First-principles data

(112) Pd₆CrSc surface (space group P4/mmm), Pd6CrSc-terminated, with Pd6CrSc beneath
functional: r2SCAN
electron work function: 4.61 eV

(111) FeSi-type ZrSb surface, terminated by half a plane of Sb, with Zr beneath
functional: r2SCAN
electron work function: 3.99 eV

(0001) Mn₂Ge surface (space group P6₃/mmc), Mn-terminated, with MnGe and Mn beneath
functional: r2SCAN
electron work function: 3.40 eV

zirconium monosulfide (ZrS) (space group I4₁md), (101) surface plane, S-terminated, with Zr beneath
functional: r2SCAN
electron work function: 4.15 eV

(011̄1) MoVC surface (space group P3m1), Mo-terminated, with C beneath
functional: r2SCAN
electron work function: 4.59 eV

Ca3Cu2Al7 (space group R-3m), (0001) surface, ending in Ca over 3 Al
functional: r2SCAN
electron work function: 1.69 eV

(001) ZrAl3-type InPd₃ surface, PdIn-terminated, with 2 Pd beneath
functional: r2SCAN
electron work function: 4.39 eV

(001) L10 PdMn surface, terminated by half a plane of Mn, with Pd beneath
functional: r2SCAN
electron work function: 3.85 eV

(110) ZnLa₃O surface (space group Imma), O-terminated, with La beneath
functional: r²SCAN+rVV10
electron work function: 3.19 eV

(101) Ca₃As₄ surface (space group Fdd2), As-terminated, with As and Ca beneath
functional: r²SCAN+rVV10
electron work function: 4.13 eV

(010) Zn₃MgY₄ surface (space group Pmmm), Y₂Zn₂-terminated, with Y₂MgZn beneath
functional: r2SCAN
electron work function: 3.44 eV

(311) spinel Rh₂CoS₄ surface, terminated by 3 S, with S beneath
functional: r2SCAN
electron work function: 5.27 eV

(105) SnRuSc surface (space group I4/mmm), Sc-terminated, with Sn, Ru and Sc beneath
functional: r2SCAN
electron work function: 3.40 eV

(101̄2) PbAgPr surface (space group P6₃mc), Pb-terminated, with Ag and 2 Pr beneath
functional: r2SCAN
electron work function: 3.74 eV

(312̄) In₄Se₃S₂ surface (space group C2/m), S-terminated, with In₄Se₃ beneath
functional: r²SCAN+rVV10
electron work function: 4.40 eV

(110) Mg₁₂Ba surface (space group I4/mmm), BaMg₂-terminated, with 2 Mg beneath
functional: r2SCAN
electron work function: 2.92 eV